* excess Rh atom in non-crystalline TeO2, net charge 0, mean of the cells: r2SCAN meta-GGA (remark: a learned potential made the glass) QTAIM charge of Rh at the start of migration 0.56 e, N↑ − N↓ in the initial state of migration 1 Bohr magnetons, Rh nearest-neighbor distance before migration 2.07 Å, glass strain energy at the initial minimum of the migration path 3.04 eV